Computed values

r2SCAN+rVV10 gives rhombohedral Y2Br3Cl3 (R3) a density of 3.38 g/cm³, an energy above competing phases of 11 meV/atom and a cohesive energy of 4.54 eV/atom.
Experimentally, InTe (I4/mcm) has a density of 6.29 g/cm³ (298 K). r2SCAN meta-GGA gives rhombohedral InTe (R3m) a density of 5.36 g/cm³, an energy above competing phases of -53 meV/atom and a cohesive energy of 2.81 eV/atom.
r2SCAN meta-GGA predicts that Na5TaO5 (C2/c) has a density of 4.09 g/cm³, an energy above competing phases of -1 meV/atom and a cohesive energy of 4.71 eV/atom.
r2SCAN meta-GGA predicts that NaSrBN2 (Aem2) has a density of 3.20 g/cm³, an energy above competing phases of 35 meV/atom and a cohesive energy of 4.77 eV/atom.
r2SCAN meta-GGA predicts that orthorhombic La2Rh3Si5 (Ibam) has a density of 6.90 g/cm³, an energy above competing phases of -1 meV/atom, a cohesive energy of 5.75 eV/atom and a states at Fermi level of 0.49 per eV per atom.
r2SCAN meta-GGA gives rhombohedral Pd3TlPbS2 (R-3m) a density of 9.16 g/cm³, an energy above competing phases of 17 meV/atom, a cohesive energy of 3.74 eV/atom and a states at Fermi level of 0.61 per eV per atom.
In experiments on TaSbO4 (stibiotantalite, Pna21), the density is 7.583 g/cm³ (synthetic, calculated from X-ray cell). r2SCAN meta-GGA gives TaSbO4 (Cc) a density of 7.42 g/cm³, an energy above competing phases of 5 meV/atom and a cohesive energy of 6.06 eV/atom.
r2SCAN+rVV10 predicts that orthorhombic CsSrPSeS3 (Pnma) has a density of 3.50 g/cm³, an energy above competing phases of 4 meV/atom and a cohesive energy of 3.96 eV/atom.